DFT results

Task: estimate the GGA-PBEsol result for InGa3O6 in R-3 (R-3 order with 12% unlike pairs).
Answer: ρ_calc 6.669 g/cm^3, mean nearest-neighbor separation 1.953 angstrom, cell length a 5.125 angstrom and unit-cell edge length c 27.58 angstrom

Task: estimate the GGA-PBEsol result for layered perovskite Nb₂LaLiO₇ in I4̄m2.
Answer: cell length a 3.861 angstrom, unit-cell edge length c 19.69 angstrom, ρ_calc 5.019 g/cm^3 and mean nearest-neighbor separation 2.006 angstrom

Q: What does PET-OMAD-S (machine-learned potential) give for tetragonal Ni₂HfSi₂ in I4/mmm (+1.2% biaxial strain in the (001) plane)?
A: The strain energy per atom is 1.736 meV/atom and the average of the two in-plane principal stresses (tension taken as positive) is 1.787 GPa.

Q: What does GGA-PBE give for monoclinic AgAsO₃ in C2/c (+1.8% shear strain between [100] and [010]) (remark: without LO-TO splitting)?
A: The highest-frequency Γ mode without LO–TO splitting is 851 cm⁻¹.

Task: estimate the r²SCAN result for InGa4P4Sb in R3m (-1% uniaxial strain along [0001]).
Answer: cell volume per atom 23 Å3/atom

Task: estimate the r²SCAN result for NaCl-type KI (at 1.5 GPa).
Answer: calculated band gap 4.8 eV
In the lab, KI (rocksalt, Fm-3m) at ambient pressure shows a band gap of 6.3 eV (80 K, direct, Γ15(3/2)-Γ1 interband threshold, optical absorption).

Q: What does SevenNet-l3i5 (machine-learned potential) give for hexagonal WZrN₂ in P6̄?
A: The cell volume per atom is 12 Å3/atom.

Task: estimate the GGA-PBEsol result for Ta3SnS6 in P63/mcm (+1% biaxial strain in the (11-20) plane).
Answer: cell length a 5.766 angstrom, unit-cell edge length c 14.64 angstrom, ρ_calc 6.775 g/cm^3, mean nearest-neighbor separation 2.499 angstrom, shortest S–neighbor distance in the first coordination shell 2.457 angstrom and maximum distance from S to its first-shell neighbors 2.478 angstrom

Task: estimate the LDA result for cuprite Cu₂O.
Answer: K_0 146 GPa
When it is measured, the bulk modulus is 105.7 GPa (Cu2O type, 293 K, adiabatic, Hill average from single-crystal elastic constants, ultrasonic pulse).

Q: What does MACE-MPA-0+D3(BJ) (machine-learned potential) give for α-Bi₂Se₃?
A: The formation energy per atom is -0.4 eV atom⁻¹.
In experiments on it, the formation enthalpy is -33.45 kcal/mol (298 K, thermochemical measurement).

Q: What does LDA give for TaNbMoP3 in P-6?
A: The cell volume per atom is 15 Å3/atom.

Q: What does r²SCAN give for trigonal Sn₈Pd₃Au₅ in P3̄m1 (+1.5% biaxial strain in the (0001) plane)?
A: The DOS near E_F (about ±0.4 eV) is 0.382 states/eV per atom, the strain energy per atom is 4.237 meV/atom and the average of the two in-plane principal stresses (tension taken as positive) is 2.027 GPa.

Task: estimate the SevenNet-l3i5 (machine-learned potential) result for SnO2 in P3121.
Answer: formation energy per atom -1.3 eV atom⁻¹
Measurements on SnO2 (rutile, P42/mnm) find a formation enthalpy of -138.8 kcal/mol.

Task: estimate the GGA-PBE result for trigonal In₂CO in P3m1 (remark: without LO-TO splitting).
Answer: highest-frequency Γ mode without LO–TO splitting 510 cm⁻¹

Q: What does GGA-PBEsol give for orthorhombic Sn₂Zn₃Pt₃ in Pmm2 (-1% biaxial strain in the (010) plane)?
A: The calculated band gap is 0.0 eV.

Q: What does PBEsol+D3(BJ) give for Na4TeO5 in P-1 (at 16 GPa)?
A: The calculated direct band gap is 2.770 eV.